DFT results

At the hybrid DFT (HSE06) level, CsTlBr2 in R-3m shows a computed band gap of 4.12 eV.